Compound & Theory & Enthalpy of reaction at 298 K [kJ/mol] & ΔS of reaction at T = 298 K and p = 1 bar [J/(mol K)] \\
\hline
gas-phase reaction Hf(MeCp)2Me(OMe) + HF → Hf(MeCp)2F(OMe) + CH4 & PBE0-D3(BJ) & -199.7 & 2 \\